Computed values

HSE06 on r²SCAN geometries predicts that a Zn atom (bonded to 4 O; 3.86 Å from the defect) at interstitial H (charge -1; as a hydroxyl; nearest metals Zn at 2.2 Å, Zn at 2.3 Å, Zn at 2.4 Å, Zn at 2.5 Å and Zn at 2.8 Å) in amorphous oxide of Ga and Zn in the atomic ratio 1:1 (remark: such values missed their lab check; a learned potential made the glass; metals trap two of the electrons; includes a lasting rearrangement of the glass) has a C_Q(⁶⁷Zn) of -18.6 MHz.
HSE06 predicts that Ga on Sn's site next to Ga on Sn's site in rutile SnO2 (P42/mnm) (charge -1, spin 1/2, about Cs symmetry, nucleus: Ga with 6 O at 1.94 to 2.17 Å, part of the defect, 2.17 Å from the atom with the most spin) (remark: the isotropic part lacks core polarization) has a gallium-69 hyperfine parameter along the principal axis of weakest coupling of -34.6 MHz, a ⁶⁹Ga principal hyperfine coupling constant (second largest in magnitude) of -35.5 MHz and a largest-magnitude principal value of the ⁶⁹Ga hyperfine tensor of -36.8 MHz.
r2SCAN gives interstitial Sb in amorphous BN with sp²-hybridized bonding (q = 0, mean over supercells) (remark: the glass is a bond-switching model; the guest binds to a flaw of the glass in some cells) a Bader charge on the antimony (Sb) atom before migration of 0.65 e, a total magnetization at the starting point of the migration path of 1 μ_B, a NN distance of Sb (initial state, IS, of the migration path) of 2.16 Å and an E_strain of the glass (initial state of migration) of 0.14 eV.
LC-ωPBE-D3(BJ)/SMD//B3LYP-D4 gives the aqueous cleavage of the Si-H bond of SiH(CH3)2-H (a cluster model of hydrogen-rich SiC or SiCO) by HF (3 further explicit waters, etchant at 1 mol/L, direct path with no adduct) (remark: this method missed its lab check) a complexation free energy at 25 °C (reactant complex minus separated reactants) of 30.9 kJ/mol, a Gibbs free energy of activation for Si–F bond formation, Si–H bond cleavage and 4 H transfers at 25 °C relative to the separated reactants of 108.2 kJ/mol and a G_rel of the product complex (25 °C, reference: infinitely separated reactants) of -59.3 kJ/mol.
r2SCAN predicts that substitutional Be on the Zr site in ordered Hf₀.₅Zr₀.₅O₂ (P1̄, #2) (alloy with ordered site occupancies) (remark: this charge state isn't settled) has a Bader charge on Be for defect charge state q = +2 of 1.76 e, a Bader charge on Be for defect charge state q = +1 of 1.76 e and a Bader charge on Be for defect charge state q = -2 of 1.76 e.
LAK on r²SCAN geometries gives an In atom (bonded to 5 O; 3.90 Å from the defect) at an O vacancy holding one H (charge +1; as H on metal; the missing O was bonded to 1 In and 3 Zn; nearest metals Zn at 2.0 Å, Zn at 2.2 Å, In at 2.6 Å, Zn at 2.7 Å and Zn at 3.2 Å) in amorphous oxide of In and Zn in the atomic ratio 1:5 (remark: such values missed their lab check, which had only other elements; a learned potential made the glass) a ¹¹⁵In quadrupolar coupling constant C_Q of -153 MHz.
RPBE//rev-vdW-DF2 gives the reaction SiHOC(CH3)(CHC(CH3)(O))* → acac* + SiH* on Ru(10-11) (acac: acetylacetonate) a forward activation barrier from the adsorbed reactant of 0.52 eV.
RPBE gives As substituting for Si at the coincidence interface of tetragonal MoSi2(110) with Ru(0001) (one solute atom per 1.24 nm², matched at 7:19 surface cells, rotated by 4.2°, Ru strained by 1.6% and 1.3%) (remark: the same calculation in r2SCAN missed its lab check; an idealized interface, with no sites tried inside the Ru; the conductor would break within itself first) a ΔW_sep per solute atom (Rice-Wang), solute on the Ru fracture surface, negative for embrittlement of -1.42 eV.
PBEsol on r²SCAN+rVV10 geometries gives perovskite SrZrO3 with 1 Y for Zr and 1 Ta for Zr in 8 formula units (lowest arrangement found, stress-free, space group P-1, pseudocubic axes a ≤ b ≤ c) (remark: this method missed its lab check) an optical dielectric constant along the a axis of 4.60, a bb component of the electronic dielectric tensor of 4.62 and a high-frequency relative permittivity parallel to the c axis of 4.63.
LDA predicts that Al₀.₇₅Sc₀.₂₅N:Hf with compensating cation vacancies, layered hexagonal with the layers fixed flat, cation-site fractions 6.25% Hf and 2.08% vacant (in-plane lattice fixed to that of wurtzite (0001) at -1% biaxial strain, one Al₃₂Sc₁₂Hf₃N₄₈ special quasirandom structure) (remark: not checked against measurements) has an a-axis lattice parameter of 3.226 Å and a c lattice parameter of 4.467 Å.
HSE06 on r²SCAN geometries gives a Zn atom (bonded to 5 O; to 4 O without the defect; 2.52 Å from the defect) at an O vacancy holding two H (charge +2; as one H on metal and a hydroxyl; the missing O was bonded to 3 In and 1 Ga; nearest metals Ga at 1.8 Å, In at 2.2 Å, In at 2.5 Å, In at 2.8 Å and In at 3.6 Å) in amorphous In-Ga-Zn-O (In:Ga:Zn = 10:1:1) (remark: such values missed their lab check; a learned potential made the glass; includes a lasting rearrangement of the glass; the sign means little, as η is near 1) a C_Q(⁶⁷Zn) of -17.5 MHz.
harmonic transition-state theory on r²SCAN+rVV10//rev-vdW-DF2 predicts that the reaction RhO(CH2CHCHCH2)* → RhO* + CH2CHCHCH2* on Rh(100) (remark: the same calculation in rev-vdW-DF2 missed its lab check on barriers) has a log₁₀ of the forward rate constant k_f (s⁻¹) at 200 °C of 8.7, a log₁₀ of the forward rate constant k_f (s⁻¹) at 300 °C of 9.4, a log₁₀ of the forward rate constant k_f (s⁻¹) at 400 °C of 9.9 and a log₁₀(k_−1/s⁻¹), reverse step, per site with θ = 1 for each reacting adsorbate, T = 300 °C of 9.1.
RPBE at r²SCAN's lattice predicts that a defect pair of substitutional C on the Al site and substitutional Ga on the Al site in alpha-Al₂O₃ (R3̄c, #167) (charge +3, C1 symmetry, local vibrational mode: the 2nd highest of 3) (remark: its lab check passed, but had no case like this) has a harmonic frequency of 1359 1/cm.
PBEsol on r²SCAN geometries gives dissolved Fe in NbN (P-6m2) (rich limits set by the pure elements or spontaneous vacancies, ignoring other compounds) (remark: the same calculation in r2SCAN missed its lab check) a Nb-rich equilibrium activation enthalpy of diffusion via V_Nb, with its most stable site as the zero of energy of 6.10 eV, an activation energy for N-vacancy-mediated diffusion at equilibrium under Nb-rich conditions, referenced to the most stable site of 5.99 eV, an activation energy for Nb-vacancy-mediated diffusion at equilibrium under N-rich conditions, referenced to the most stable site of 3.44 eV and a N-rich equilibrium activation enthalpy of diffusion via V_N, with its most stable site as the zero of energy of 13.97 eV.
r²SCAN+rVV10 gives an MFM capacitor at V = 0 (film: Pca21 Hf₀.₅Zr₀.₅O₂ (001), both electrodes: TiN (111) with Ti termination) (8 cation planes thick, ordered alloy, rock-salt TiN strained to fit the film, abrupt single-domain model, polarization counted from cubic fluorite, with Ta in place of the metal of the electrode's first plane at its top interface, polarized toward the top interface, planes counted from the interface that the polarization points away from) (remark: not checked against measurements) a DOS(E_F) of cation plane 7 of 0.010 per eV per cation and a DOS(E_F) of cation plane 8 of 0.17 per eV per cation.
ωB97M-V/C-PCM//B3LYP-D4 gives Ga-N cleavage by aqueous acetic acid in a Ga(OH)₂(H₂O)-NHGa(OH)₂(H₂O) cluster representing GaN (explicit solvation by 3 further H2O, 1 mol dm⁻³ etchant, mechanism in which the metal first coordinates the new ligand) (remark: this method missed its lab check; the change with temperature is unreliable; the metal has fewer neighbors than in many solids, so may react far more easily than its film; the metal may hold too few waters; ωB97M-V's barriers on metals are below measured ones; forms with a further bridge, which can be much lower, were left out) a lg(k/s⁻¹) per bond from Eyring theory at 80 °C and c(etchant) = 1 mol/L of 4.6.
rev-vdW-DF2 gives the reaction (Cp)* → cyclo[CCHCHCHCH]* + H* on Al-terminated D023-ZrAl3(110) a breaking C-H bond distance at the TS of 1.67 Å, a magnitude of the imaginary frequency at the transition state in the rigid-slab approximation of 968 1/cm, a q_Bader(ads) at the TS of -1.89 e and a zero-point vibrational energy correction to the forward reaction barrier of -0.22 eV.
PBEsol ΔSCF on HSE06 geometries predicts that a Ga atom (bonded to 3 O at 1.77 to 1.95 Å and 1 N at 1.95 Å; 2.4 Å from the defect's centre; 1.2 Å into the amorphous SiO2 from the interface at the N face (000-1) of GaN) at interstitial H (charge +1; 3.4 Å into the amorphous SiO2 from the interface at the N face (000-1) of GaN) in a stack of SiO₂ on polar GaN surfaces (remark: atoms' shifts narrowly missed their lab check; one small model of the interface) has a Ga 2p chemical shift relative to the same atom in the absence of the defect of 1.28 eV, a Ga 2p binding-energy shift excluding final-state screening, vs. the same atom with no defect of 1.35 eV and a ΔE_B^final(Ga 2p), screening term only, vs. the same atom without the defect of -0.07 eV.
r²SCAN ΔSCF on HSE06 geometries predicts that a Si atom (bonded to 3 Si at 2.34 to 2.38 Å and 1 Sb at 2.62 Å; bonded to the added Sb; 1.0 Å into the Si from the interface) at a Si dangling bond (backed by two O and one Si) with Sb in place of the Si (charge 0; 1.7 Å into the amorphous SiO2 from the interface) in a stack of SiO2 on Si(110) (remark: atoms' shifts narrowly missed their lab check; one small model of the interface; the frozen core made Si's shifts 12% too large in test molecules) has a Si 2p core-level binding-energy shift ΔE_B from the average peak position inside the pristine silicon of -0.22 eV.
DD-PBE0 on HSE06 geometries gives a defect pair of substitutional C on the N site and substitutional C on the N site in sinoite (Si₂N₂O) (charge 0, spin 1, about C1 symmetry, nucleus: Si with 1 O at 1.62 Å, 2 N at 1.72 to 1.73 Å and 1 C at 1.80 Å, 4.15 Å from the atom with the most spin) a spin-up minus spin-down electron count in the atom's Voronoi cell of 0.015 electrons.
rev-vdW-DF2 predicts that hexafluoroacetylacetone (enol) adsorbed on bare Ti(0001) (coverage 0.84 per nm², reacted: split into C5HO2F4 (on Ti), 2 × F (on Ti) and H (on Ti), 1 O-H and 2 C-F bonds opened) (remark: the same calculation in r2SCAN+rVV10 missed its lab check; the program warned about an electronic state; other products may be lower) has a reactive adsorption energy from the gas (negative if exothermic) of -11.35 eV.
r²SCAN ΔSCF on r²SCAN+rVV10 geometries gives a Ga atom (bonded to 3 C, and to O of the surface) of intact adsorbed Ga(iPr)3 on OH-terminated α-cristobalite SiO₂(101) bearing 4.9 single Si–OH groups per square nanometer (adsorbate coverage of 0.61 per nm²) (remark: not checked against measurements) a core-level Ga 2p3/2 binding-energy shift (relative to Ga bonded to 3 C in gaseous Ga(iPr)3) of -1.15 eV, an initial-state part of the Ga 2p3/2 shift (relative to Ga bonded to 3 C in gaseous Ga(iPr)3) of -0.55 eV and a final-state (screening) part of the Ga 2p3/2 shift (relative to Ga bonded to 3 C in gaseous Ga(iPr)3) of -0.60 eV.
r²SCAN+rVV10 gives polar orthorhombic (Pca21) ZrO2 with Sr on 3.12% of the cation sites and Mo on 3.12% of the cation sites (stress-free, one quasi-random Zr30SrMoO64 cell, uniform polarization reversal through the tetragonal structure) (remark: not checked against measurements) a ΔE_sw (switching barrier) of 25.5 meV per formula unit, a relative energy of the reversed state (initial state = 0, dopants not redistributed) of -7.7 meV per formula unit and a spontaneous polarisation along c, taken as half the switched charge of 52.0 μC/cm².
r2SCAN predicts that Mg diffusion in the fcc Cu matrix, away from grain boundaries (remark: this method missed its lab check) has a relative energy of substitutional Mg, referenced to the most stable Mg state there of 0.00 eV and a substitutional magnesium–copper vacancy pair energy relative to the most stable magnesium state there of 1.02 eV.
rev-vdW-DF2 predicts that the reaction Ni(CH2CHCH2)2(g) + 2 SiH3CH3(g) → NiSi2(s) + 3 C2H4(g) + C2H2(g) + 4 H2(g) (remark: this method missed its lab check, putting depositions too far uphill) has a ΔE_el for the reaction of 2.33 eV, a Δ_rG at 200 °C, p_i = 1 bar for every gas of -1.10 eV, a Δ_rG at 300 °C, p_i = 1 bar for every gas of -1.73 eV and a Δ_rG at 400 °C, p_i = 1 bar for every gas of -2.36 eV.
RPBE on r²SCAN geometries predicts that Sb diffusion by exchange with a vacancy in WC (P6̄m2, #187) (occupying the W lattice site, associated with a missing W atom) (remark: not checked against measurements) has a solute–vacancy binding enthalpy at 0 K (positive when the pair is bound) of 0.71 eV.
DD-PBE0 on HSE06 geometries gives substitutional Os on the Ga site in zinc blende GaAs (F4̄3m, #216) (charge 0, spin 1/2, about C3v symmetry, nucleus: As with 1 Os at 2.40 Å and 3 Ga at 2.46 Å, 2.4 Å from the atom with the most spin) (remark: sensitive to the k-mesh; the isotropic part lacks core polarization) an isotropic hyperfine coupling to arsenic-75 of 111 MHz and an axial component T of the As-75 hyperfine tensor (A∥ = a_iso + 2T) of 20.4 MHz.
r²SCAN+rVV10 predicts that anatase TiO2 with 4 P for Ti and 1 Ti vacancy in 16 formula units (lowest arrangement found, stress-free) (remark: this method missed its lab check; the rutile cell can't hold a distortion that may lower it; these methods wrongly put other TiO2 phases below rutile) has a total-energy difference (this phase minus rutile) of 24.5 meV per formula unit.
TASK predicts that interstitial oxygen near the 4H-SiC(0001)/Al₂O₃ interface (interface 2, Al₂O₃ against the C face ((0001̄)) of 4H-SiC, 5.0 Å into the 4H-SiC, bonded to 1 C and 2 Si when charged +2, to 3 Si when charged -2) (remark: one site in one model; the same calculation in HSE06 missed its lab check) has a disproportionation energy U_eff for 2 D^q → D^(q+1) + D^(q−1), q = +1 of 0.27 eV.
PBEsol ΔSCF on r²SCAN+rVV10 geometries gives an N atom (in C9H17N2Zr; bonded to 2 C and Zr, and to Hf of the surface; one of 2 alike) of the adsorbed product of the step O-H* + ZrCp(NMe2)3 → O-Zr(C5H5)(NMe2)2* + HNMe2 on HfO₂(1̄11) (monoclinic, hydroxylated, 2.3 terminal OH nm⁻² + 2.3 bridging OH nm⁻²) (adsorbate coverage of 0.76 per nm²) (remark: its lab check passed, but had no case like this; the product may have lower forms) a N 1s core ionization energy (relative to the vacuum level of the surface with no adsorbate, calibrated using one experimental peak) of 403.18 eV.
r²SCAN+rVV10 gives the reaction La-O + H2O → La-OH + H-O of one molecule with one La-O bond in a-La₂Hf₂O₇ (lowest of all such bonds tested) (remark: this method missed its lab check on reaction energies; a learned potential made the glass; the search is unsure in glasses with a metal; the attacked bond doesn't fully break; the energy may include a settling of the glass) a ΔE_r with respect to the isolated gas molecule and the empty glass host (exothermic if < 0) of -1.83 eV.
DD-PBE0 + transition-state theory with r²SCAN prefactors predicts that interstitial H in amorphous In-Ga-O with an In/Ga atomic ratio of 2/1 (number of atoms: 180, sample index: 6) (remark: a learned potential made the glass; the activation energy is too high, to judge by measurements) has a base-10 logarithm of the diffusivity prefactor D_0 in cm²/s in the +1 charge state, 100–400 °C of -0.7.